| compound | system | method | Hubbard parameter U of the frontier d bands in the constrained random-phase approximation [eV] | intra-atomic exchange parameter J_cRPA for the frontier d states [eV] | U/W for the frontier d manifold in the constrained random-phase approximation | interionic electron-transfer cost normalised to the hopping-induced spread of the orbitals |
|---|---|---|---|---|---|---|
| pyrochlore Lu2V2O7 | bands: r2scan | constrained RPA (on r2SCAN's bands without spin) | 3.4 | 0.45 | 2.49 | 2.44 |